Simulation summary

Task: estimate the MGGAC result for CePd2Al3In5 (Cm).
Answer: magnetization M 0.10 μB/atom

Task: estimate the r2SCAN result for a neutral Sc-on-Al antisite (Sc_Al) in ScTaAl4 (F-43m) (24-atom simulation cell, with respect to the elemental phases).
Answer: defect formation energy 1.54 eV

Q: What does PBEsol give for the (001) face of Mg5Pt6Al (Immm) (18.7 Å thick film)?
A: The calculated bandgap energy is 0.00 eV.

Q: What does PET-OMAD-S (machine-learned potential) give for Cs2CaSe2 (Ibam)?
A: The isotropic shear modulus μ (Hill approximation) is 5.48 GPa, the aggregate Young's modulus Y (VRH) is 14.85 GPa, the polycrystalline Poisson's ratio ν (Hill average) is 0.355, the polycrystalline longitudinal sound velocity is 2.529 km/s, the vt (polycrystal) is 1.200 km/s and the ΘD (elastic) is 117.1 K.

Task: estimate the LDA result for a neutral vacancy on the Rb sublattice (V_Rb) in RbNaZnS2 (C2/c) (30-atom simulation cell, with respect to the elemental phases) (remark: doubtful: it includes the strain energy of another functional's geometry).
Answer: defect formation energy 3.24 eV

Task: estimate the OFR2 result for the (100) face of Y2Cu2O5 (C2/m) (22.9 Å thick film).
Answer: density of electronic states g(E) within roughly 0.2 eV on either side of the Fermi level 0.301 states/eV per atom

Q: What does HSE06 give for Ni3Sn-type Ti3In?
A: The calculated bandgap energy is 0.00 eV.

Task: estimate the r2SCAN result for CaAlAsO (P63mc).
Answer: E_form -2.08 eV per atom

Q: What does r2SCAN give for TiAl3-type VPd3?
A: The density of electronic states g(E) within roughly 0.4 eV on either side of the Fermi level is 0.904 states/eV per atom, the spin polarisation in the vicinity of the Fermi level is 37.05 % and the maximum spin magnetic moment on a single atom is 1.441 Bohr magnetons.

Q: What does PET-OMAD-S (machine-learned potential) give for LaY4GaSe4 (Cm)?
A: The vt (polycrystal) is 2.373 km/s and the ΘD (elastic) is 271.9 K.

Q: What does r2SCAN give for a neutral In-on-As antisite (In_As) (site 2 of 3) in InGa7P5As3 (Cm) (supercell size: 32 atoms)?
A: The average outward displacement of the defect's nearest neighbors is 0.129 Å and the maximum host-atom displacement is 0.146 Å.

Task: estimate the PBEsol result for the (110) face of Cs2NaTiBr6 (Fm-3m) (11.5 Å thick film).
Answer: surface energy per unit area 0.17 J m-2

Task: estimate the HSE06 result for the (010) face of Hg3Zn2SeTe4 (Imm2) (4.4 Å thick film).
Answer: surface energy per unit area 0.13 J m-2

Task: estimate the r2SCAN result for a neutral vacancy on the N sublattice (V_N) (site 5 of 5) in GaAl5N5P (Cm) (supercell size: 36 atoms).
Answer: average outward displacement of the defect's nearest neighbors 0.027 Å and maximum host-atom displacement 0.240 Å

Task: estimate the PBEsol result for the (001) surface of PdSnS (P213) (12.2 Å film).
Answer: surface energy per unit area 0.82 J m-2

Task: estimate the PBEsol result for LaZnGe (Cmcm).
Answer: ΘD (elastic) 338.8 K

Q: What does vdW-DF-C09 give for a slab cut parallel to the (101) plane of MgZr2Au3 (~12 Å thick ({301} of the parent tetragonal lattice), outermost Au replaced by Cu)?
A: The work function is 3.65 eV.

Task: estimate the LDA result for Sn3SiGe (Imma).
Answer: volume per atom 27.7 Å³/atom

Q: What does r2SCAN give for HfZrW2Ag2 (Imma)?
A: The volume per atom is 18.1 Å³/atom.

Q: What does PBEsol give for S substituting for O in a sheet of LaOAt (1 in 8)?
A: The ionization energy is 5.86 eV.

Task: estimate the HSE06 result for the (010) face of Na2TlAs (P21/m) (11.3 Å thick film).
Answer: calculated bandgap energy 0.88 eV

Q: What does mBEEF give for Bi on the Sn site (Bi_Sn) in Hf2ZrSnSe8 (P3m1) (site fraction 1/4) (remark: doubtful: the moment doesn't fit the electron count, so bands are partly filled on this k-mesh)?
A: The total spin magnetic moment of the cell is 0.556 Bohr magnetons and the maximum spin magnetic moment on a single atom is 0.052 Bohr magnetons.

Q: What does PBEsol give for a slab cut parallel to the (100) plane of Ba3Al2Sn2 (t ≈ 11 Å, outermost Al atoms replaced with Cd)?
A: The avg. NN distance rNN is 3.074 Å, the out-of-plane distance between the outermost atoms is 9.685 Å and the nearest-neighbor distance between a substituted site and the rest of the film is 2.931 Å.

Task: estimate the r2SCAN result for the (100) face of TaSiP (P4/nmm) (10.2 Å thick film).
Answer: calculated bandgap energy 0.00 eV